First-principles data

Crystal & Symmetry & System & Theory & Remark & Result \\
\hline
orthorhombic ZrTi$_3$O$_8$ & #47 & - & DFT (PBEsol) & - & electron effective mass m* 0.92 m₀ \\
orthorhombic CoCuC$_2$ & #38 & - & MACE-MPA-0 (machine-learned potential) & - & formation enthalpy 0.7 eV per atom \\
trigonal InAlSb$_2$ & #156 & on the lattice of GaAlSb2 & r2SCAN meta-GGA & - & electron effective mass m* 0.38 m₀ \\
monoclinic GeSi$_2$N$_4$ & #6 & -1% uniaxial strain along [001] & GFN1-xTB (tight binding) & - & directional harmonic mean hole mass ⟨1/m$_h$*⟩⁻¹ 1.995 m₀; energy difference ΔE with respect to the unstrained lattice 0.685 meV/atom; applied uniaxial stress (σ > 0 for tension) -1.845 GPa \\
orthorhombic TiMoN$_2$ & #51 & - & DFT (PBEsol) & - & ρ 7.414 g/cm3; average nearest-neighbor distance ⟨d$_{NN}$⟩ 2.137 Å \\
Zn5Cd3O8 & Cm & at 1 GPa & rev-vdW-DF2 & - & ρ 6.054 g/cm3; average nearest-neighbor distance ⟨d$_{NN}$⟩ 2.010 Å; mean Cd-site bond distance (CN = 4) 2.178 Å \\
1T-SnSSe & - & - & r²SCAN+D3(BJ)-ATM & - & directional harmonic mean hole mass ⟨1/m$_h$*⟩⁻¹ 0.703 m₀; G$_{Hill}$ 20.16 GPa; VRH Young's modulus 49.99 GPa; C$_{11}$ 120.8 GPa; C$_{12}$ 32.39 GPa \\
orthorhombic GaAl$_3$P$_3$As & #25 & - & DFT (PBE) & - & ρ 3.075 g/cm3; average nearest-neighbor distance ⟨d$_{NN}$⟩ 2.399 Å; a-axis length 3.932 Å; unit-cell edge length b 3.933 Å; c lattice constant 11.12 Å; mean Ga-site bond distance (CN = 4) 2.399 Å \\
trigonal Sr$_2$VSnS$_6$ & #164 & at 6 GPa & DFT (PBE) & - & density of states N(E) averaged over approximately E$_F$ ± 0.2 eV 0.293 states/eV per atom; DOS spin polarization near E$_F$ 86.87 %; maximum atom-resolved spin moment 1.051 Bohr magnetons \\
tetragonal SrBaHfZrO$_6$ & #123 & - & r2SCAN meta-GGA & - & electron effective mass m* 0.54 m₀ \\
tetragonal Ba$_2$ZrHfO$_6$ & #123 & - & vdW-DF-C09 & doubtful & directional harmonic mean hole mass ⟨1/m$_h$*⟩⁻¹ 1.211 m₀ \\
SnSi4C5 & R3m & -0.5% biaxial strain in the (0001) plane & SevenNet-l3i5 (machine-learned potential) & - & energy difference ΔE with respect to the unstrained lattice 0.918 meV/atom; ⟨σ$_∥$⟩ (tension positive) -2.532 GPa \\